Simulation summary

RPBE on rescaled r²SCAN geometries run on WN (tungsten mononitride) [Pm3̄m, no. 221], interstitial carbon atom, ground-state site, C–W coordination number 6, carbon uptake from CH₄ with H₂ evolution (remark: not checked against measurements) finished: solution energy without ZPE correction = 1.72 eV, energy of solution corrected for zero-point vibrations using r2SCAN frequencies = 1.19 eV